r2SCAN+D3(BJ) predicts that KCuC2 [P4/mmm] has a theoretical lowest direct bandgap of 1.974 eV.
rVV10 gives C4H4TlI3N2 [P-1] (external pressure of 4 GPa) a V/N of 16.3 A^3/atom.